DFT results

r2SCAN+rVV10 gives a cubic InAs(110)/monoclinic Ba$_{2}$TiO$_{4}$(10$\bar{1}$) stack a separation work of 0.86 J m⁻², a shortest nearest-neighbor distance across the interface of 2.11 Å and an interface dipole barrier of 1.63 eV. r2SCAN+rVV10 predicts that a cubic NiAl(110)/cubic CdSe(110) stack (remark: this method failed a lab check: work of separation) has a separation work of 1.03 J m⁻². r2SCAN+rVV10 gives W(110) on CaZrO3(001) (orthorhombic perovskite structure) (remark: this method failed a lab check: a work of adhesion's change between two substrates) an ideal work of separation (W$_{sep}$) of 2.17 J m⁻², a W$_{ad}$ (capped at 2γ_metal) of 2.17 J m⁻² and a θ$_{c}$ of 116 degrees. r2SCAN+rVV10 gives a bixbyite Gd$_{2}$O$_{3}$(110)/cubic BeSe(110) stack a separation work of 1.89 J m⁻², a shortest nearest-neighbor distance across the interface of 1.53 Å and an interface dipole barrier of -3.35 eV.